Calculated properties

Calculations on Zr$_{2}$TiS$_{2}$Se$_{4}$ (P3m1) with DFT-LDA yield a formation energy of -1.36 eV per atom. Calculations on CaLaCu (Cmcm) with HSE06 hybrid DFT yield a formation energy of -0.10 eV per atom. Calculations on Zr$_{3}$NbAl$_{2}$C$_{2}$ (P3m1) with r2SCAN meta-GGA yield a formation energy of -0.73 eV per atom. Calculations on Ga$_{2}$Al$_{3}$As$_{3}$Sb$_{2}$ (Imm2) with r2SCAN+D4 yield a formation energy of -0.38 eV per atom. Calculations on TaCo$_{2}$Cu (P4/mmm) with r2SCAN meta-GGA yield a formation energy of -0.02 eV per atom. Calculations on Co$_{2}$PdNi$_{2}$ (C2/m) with r2SCAN meta-GGA yield a formation energy of 0.03 eV per atom. Calculations on barium metatantalate (BaTa$_{2}$O$_{6}$) (P4/mmm) with MACE-MPA-0 (machine-learned potential) yield a formation energy of -3.12 eV per atom. Calculations on CaLa$_{2}$Zn (P4/mmm) with HSE06 hybrid DFT (remark: doubtful: it includes the strain energy of another functional's geometry) yield a formation energy of -0.14 eV per atom. With r2SCAN meta-GGA, we obtain for Na2Zn2GeSn (P-6m2) a formation energy of -0.08 eV per atom. Calculations on ordered Sn$_{0.5}$Ge$_{0.5}$O$_{2}$ (I4$_{1}$md) with DFT-LDA yield a formation energy of -1.89 eV per atom. With HSE06 hybrid DFT, we obtain for LuWO$_{4}$ (Cmmm) a formation energy of -2.60 eV per atom. Calculations on Zr$_{3}$ScV$_{4}$Ge$_{4}$ (I4mm) with r2SCAN+D3(BJ)-ATM yield a formation energy of -0.75 eV per atom. With DFT (PBEsol), we obtain for ScIn$_{2}$AlN$_{4}$ (Amm2) a formation energy of -0.77 eV per atom. Calculations on MoFe$_{3}$Si$_{2}$ (P4/mmm) with vdW-DF-C09 yield a formation energy of -0.41 eV per atom. With DFT-LDA, we obtain for Nb6PdGa (Pm-3) (remark: doubtful: it includes the strain energy of another functional's geometry) a formation energy of -0.18 eV per atom. With BLYP, we obtain for ZrNiCdAl (P-6m2) (remark: doubtful: it includes the strain energy of another functional's geometry) a formation energy of -0.21 eV per atom.